## Ga6AlAs4Sb3 [P1], neutral Al interstitial, 28-atom cell, from the pure elements
r²SCAN+D3(BJ)-ATM results
remark: doubtful
formation energy: 3.08 eV